DFT results

Calculations on a C atom (in C10H24N3O3W; bonded to 3 H and N) of the adsorbed product of the step O-W(NtBu)2(NMe2)* + O3 → O-W(NtBu)2(NMeCH2-OOOH)* (earlier: W(NtBu)2(NMe2)2 binds at O-H and loses NMe2 as HNMe2) on α-cristobalite SiO2(101) with 4.9 single silanols per nm² (coverage 0.61 per nm²) with r²SCAN ΔSCF on r²SCAN+rVV10 geometries (remark: its lab check passed, but had no case like this; the product may have lower forms) yield a C 1s binding energy (referenced to the vacuum level of the adsorbate-free surface, calibrated to one measured line) of 291.25 eV.